First-principles data

an α-In2Se3-type monolayer of Al2SSe2 (S-Al-Se-Al-Se from the bottom), relaxed from a polar start, fourfold metal below and sixfold above; DFT-LDA (remark: not checked against measurements; another form is lower than the polar one); valence band maximum with respect to the top-surface vacuum level -6.453 eV; vacuum-aligned CBM (top-side vacuum reference) -5.394 eV
single layer of NbOI2-type ZrOI2, structural relaxation initialized in a polar state; DFT (PBEsol) (remark: not checked against measurements; it has no polar well); valence band maximum with respect to the top-surface vacuum level -5.673 eV; vacuum-aligned CBM (top-side vacuum reference) -4.755 eV
bilayer of GaSe-type GaInSe2 (Se-Ga-In-Se from the bottom) on GaSe-type GaInSe2 (Se-In-Ga-Se from the bottom) in AbbA CbbC stacking, atomic planes listed from the bottom, A/B/C for anions and a/b/c for cations; HSE06 on r2SCAN+rVV10 geometries (remark: not checked against measurements); E_VBM − E_vac (top-side vacuum, k at 0.14 of Γ→K) -6.192 eV; contribution of layer 1 from the bottom to the valence band maximum 50 %; contribution of layer 2 from the bottom to the valence band maximum 50 %; zone-center conduction-band minimum (CBM) measured from the upper-surface vacuum level -4.332 eV; CBM weight on layer 1 from the bottom 50 %; CBM weight on layer 2 from the bottom 50 %
6-layer stack of BN in Ab Bc Ca Ab Ca Ab stacking, atomic planes listed from the bottom, A/B/C for anions and a/b/c for cations; DFT-LDA (remark: not checked against measurements); valence band maximum with respect to the top-surface vacuum level -5.690 eV; vacuum-aligned CBM (top-side vacuum reference) -1.842 eV